First-principles data

ordered Sn0.5Ge0.5Te0.75Se0.25 (Pm); PET-MAD-S 1.6 (machine-learned potential) (remark: doubtful: it includes the strain energy of another functional's geometry); energy of mixing from SnGeSe2 and SnGeTe2 in the Pmn21 structure: 16.90 meV/atom